Computed values

r2SCAN+U predicts that A-site-ordered perovskite PrCu3Fe4O12 (remark: 4f levels left out) has a computed smallest direct gap of 1.04 eV.